DFT results

compound & symmetry & case & theory & remark & result \\
\hline
zinc-blende AlP & F-43m & C on P's site, charge -1 & DFT-PBEsol & - & distance from C to Al (the 4 nearest Al) 2.01 Å; stretching force constant between C and Al (the 4 nearest Al) 7.3 eV/Å² \\
sapphire (Al$_{2}$O$_{3}$) & - & carbon substituting for oxygen, charge -2 & hybrid DFT (HSE06) & - & distance from C to Al (the 2 nearest Al) 1.82 Å; stretching force constant between C and Al (the 2 nearest Al) 18.4 eV/Å²; distance from C to Al (the 3rd to 4th nearest Al) 1.88 Å; stretching force constant between C and Al (the 3rd to 4th nearest Al) 12.7 eV/Å² \\
AlSb & F$\bar{4}$3m & carbon substituting for antimony, charge -1 & hybrid DFT (HSE06) & - & distance from C to Al (the 4 nearest Al) 2.06 Å; stretching force constant between C and Al (the 4 nearest Al) 5.5 eV/Å² \\
wurtzite AlN & P63mc & C on N's site, neutral, 1 unpaired electron & hybrid DFT (HSE06) & from a small supercell, whose images affect the defect strongly & distance from C to Al (the nearest Al) 1.93 Å; stretching force constant between C and Al (the nearest Al) 10.4 eV/Å²; distance from C to Al (the 2nd to 3rd nearest Al) 1.95 Å; stretching force constant between C and Al (the 2nd to 3rd nearest Al) 8.6 eV/Å²; distance from C to Al (the 4th nearest Al) 1.99 Å; stretching force constant between C and Al (the 4th nearest Al) 5.4 eV/Å² \\